Compound, Case, Method, Remark, Result
a free-standing (101) film of 5 cation layers cut from tetragonal (P42/nmc) ZrO2, "indexed on a 3.6 × 3.6 × 5.2 Å cell, with 1 H2O taken up on each face per 45 Å² cell", r2SCAN+rVV10, not checked against measurements, formation energy relative to monoclinic P21/c bulk and gas-phase H2O at 0 K 303.9 meV per cation; E(parent bulk) − E(monoclinic P21/c bulk) 60.9 meV per cation
unsupported (100) nanosheet comprising 6 cationic layers of m-Hf0.5Zr0.5O2 (P21/c), "cations ordered in alternating Hf and Zr planes, 1 H2O per surface, in-plane cell area 27 Å²", HSE06 on r2SCAN+rVV10 geometries, not checked against measurements, formation energy relative to monoclinic P21/c bulk and gas-phase H2O at 0 K 208.7 meV per cation
"free-standing HfO2 slab (parent phase: polar orthorhombic Pca21, orientation: (010), cation layers: 6)", "top and bottom surfaces each with 4 adsorbed H2O per 26 Å² cell, polar direction c", one-shot HSE06 on r2SCAN+rVV10 orbitals and geometries, not checked against measurements, formation energy relative to monoclinic P21/c bulk and gas-phase H2O at 0 K -109.7 meV per cation; E(parent bulk) − E(monoclinic P21/c bulk) 71.9 meV per cation